Calculated properties

crystal & space group & case & functional & remark & ΔE$_B$(Ge 2p) relative to the perfect crystal [eV] \\
\hline
diamond-cubic Ge & Fd-3m & vacancy of Ge, at the measured lattice, charge 0, atom: Ge with 3 Ge at 2.52 to 2.53 Å, 2.0 Å from the defect & HSE06 ΔSCF on r²SCAN geometries & such values missed their lab check; the ground state's spin is unsure; one k-point can split like atoms by about 0.3 eV & -0.77 \\